Task: estimate the r2SCAN+rVV10 result for Ir substituting for Hg in HgO (P3221) (1 in 12) (remark: doubtful).
Answer: energy of substitution 2.1 eV

Task: estimate the vdW-DF-cx result for the (10-10) surface of Hf2RuAl3 (P63/mmc) (13.6 Å film).
Answer: WF 3.5 eV

Task: estimate the r²SCAN result for the Co3 Fe2 Ni4 (001) surface (C2/m, No. 12) (10.5-Å-thick slab).
Answer: average DOS within approximately ±0.2 eV of the Fermi level 0.692 states/eV per atom, electron spin polarization in an energy window around EF -68.27 % and largest on-site spin moment 3.220 Bohr magnetons

Q: What does HSE give for As substituting for Se in K2AgVSe4 (Fddd) (1 in 16) (remark: doubtful: a label or description may not fit the structure that was computed)?
A: The lattice parameter along the a axis is 13.60 Å, the b lattice parameter is 6.026 Å and the lattice parameter c is 13.52 Å.